Simulation summary

Rh2In3 intermetallic [Immm] by r²SCAN => volume 18.7 A^3/atom
Sr2O2H2ICl [P3m1] by r2SCAN shifted to the HSE06 gap with spin–orbit coupling => refractive index in the long-wavelength limit 1.75, electronic dielectric constant 3.07, 589 nm refractive index 1.78, static electronic birefringence 0.021, Δn at 589 nm 0.020, νd 35
manganese(II) metavanadate (MnV2O6) [C2/m] by r2SCAN+U => modulus of the vanadium nuclear quadrupole coupling e²Qq/h 2.03 MHz, V NQR frequency ν_NQR (highest line) 0.434 MHz
TaRh5Ga4 [P4/mmm] by r²SCAN => average atomic basin volume of tantalum from Bader analysis 14.2 Å3, average atomic basin volume of rhodium from Bader analysis 16.5 Å3, average atomic basin volume of gallium from Bader analysis 10.7 Å3
ScAg2Sn intermetallic [Pmmn] by r²SCAN => L* value 79, CIELAB a* (+ red, − green) -1, CIELAB b* 8, CIE 1976 a,b chroma 8
Sc2Fe2Co15 [R-3m] by r²SCAN => scandium 3d density of states at the Fermi energy per eV per scandium atom 0.43, iron 3d density of states at the Fermi energy per eV per iron atom 0.48, cobalt 3d density of states at the Fermi energy per eV per cobalt atom 0.62
Zr3Ni2PdZn3 [P-62m] by r²SCAN => volume 16.0 A^3/atom
CsTcF5 [Imma] by r²SCAN => E_f -2.69 eV atom⁻¹
La3Y4In4 intermetallic [Immm] by r²SCAN => volume 32.3 A^3/atom
Hf2AlN (hafnium aluminum nitride) [R-3m] by r²SCAN => volume 15.7 A^3/atom
La2Rh4InGe3 (lanthanum rhodium indium germanide) [P-4m2] by r²SCAN => average interband ε₂ between 800 and 2500 nm 37
MgRhIn4 [Pmma] by r²SCAN => free-carrier plasma frequency 4.36 eV, √⟨v_F²⟩ 7.30 ×10⁵ m/s, ρ0λ product 20.5 ×10⁻¹⁶ Ω m², smallest intraband plasma frequency 3.81 eV, maximum plasma frequency 5.18 eV, electrical resistivity times electron mean free path (ρ·λ) for transport along the best axis 15.3 ×10⁻¹⁶ Ω m²
Rh2Se (rhodium selenide) [Cmcm] by r2SCAN+rVV10 => K0 67 GPa
ScLiAs2O7 [C2] by r²SCAN => effective hole mass parallel to b 2.3 mₑ, hole eff. mass (13° from ab-plane normal) 4.4 mₑ, effective hole mass along a direction 13° from the a axis 8.8 mₑ
CaAu8 intermetallic [I4/mmm] by r²SCAN => total DOS at the Fermi energy calculated with SOC 0.34 per eV per atom
CaCr4O8 (calcium chromium oxide) [R-3m] by r2SCAN+U => free-carrier plasma frequency 1.28 eV, √⟨v_F²⟩ 1.57 ×10⁵ m/s, ρ0λ product 54.5 ×10⁻¹⁶ Ω m², smallest intraband plasma frequency 0.18 eV, maximum plasma frequency 1.56 eV, electrical resistivity times electron mean free path (ρ·λ) for transport along the best axis 37.0 ×10⁻¹⁶ Ω m²
NbVFe4 intermetallic [F-43m] by r²SCAN => unscreened plasma energy of the conduction electrons 3.13 eV, lowest plasmon energy 9.75 eV, plasmonic FOM (−Re ε/Im ε) at 633 nm 0.12, percentage of solar radiation absorbed by an opaque slab 38 %, T_vis of a 10 nm film 17 %, average interband ε₂ between 800 and 2500 nm 50
Sb2Se [Cmm2] by r2SCAN+rVV10 => ρλ product along the least favorable axis 29.9 ×10⁻¹⁶ Ω m²
NiMn4O8 (nickel manganese oxide) [C2/m] by r2SCAN+U => free-carrier plasma frequency 1.91 eV, √⟨v_F²⟩ 2.17 ×10⁵ m/s, ρ0λ product 34.7 ×10⁻¹⁶ Ω m², smallest intraband plasma frequency 1.51 eV, maximum plasma frequency 2.42 eV, electrical resistivity times electron mean free path (ρ·λ) for transport along the best axis 22.4 ×10⁻¹⁶ Ω m²
ZnMnO3 (zinc manganese oxide) [Pnma] by r2SCAN+U => electron DOS mass mde 1.1 mₑ, conduction-band effective DOS at 300 K 2.9e+19 cm⁻³, energy offset of the next same-spin conduction band 0.76 eV, hole effective mass 2.7 mₑ, hole density-of-states effective mass 4.1 mₑ, valence band effective density of states Nv at 300 K 2.1e+20 cm⁻³
NbRhCu [I4mm] by r²SCAN => L* value 78, CIELAB a* (+ red, − green) -3, CIELAB b* -3, CIE 1976 a,b chroma 4
(NH4)2NaCrF6 [Fm-3m] by r2SCAN+U => average on-site plus induced spin moment μs per Cr 3 Bohr magnetons
K2InMoF6 (potassium indium molybdenum fluoride) [Pmmn] by r2SCAN+U => CBM effective mass 1.40 mₑ
In3AsSe2S [Pmn21] by HSE06 => calculated direct band gap 1.00 eV, bandgap calculated with spin–orbit coupling (SOC) 1.01 eV